[HISS + one-dimensional multiphonon theory with HSE06 coupling] β-Si3N4, P_{N}, on N bonded to 3 Si at 1.74 Å on average, magnetization 1 μB per cell at charge +1 and 0 μB per cell at charge 0, not the lowest-energy form at charge +1 (remark: one charge is never the lowest (negative U); one vibration describes it poorly; from an extrapolated curve; such values missed their lab check badly, and real capture can be far faster): direct multiphonon-emission cross section for valence-band hole capture at 300 K, q = 0 = 9.2e-15 cm²
[HISS + one-dimensional multiphonon theory with HSE06 coupling] zincite (ZnO), (V_{O}–H_{i}) defect complex, net spin moment: 0 μB for charge +3, 1 μB for charge +2, metastable defect configuration for charge +2 (remark: one charge is never the lowest (negative U); the pair isn't bound at some charges; from an extrapolated curve; near or past the s-wave limit, so it only shows fast capture; such values missed their lab check badly, and real capture can be far faster): direct multiphonon-emission cross section for conduction-band electron capture at 300 K, q = +3 = 2.3e-11 cm²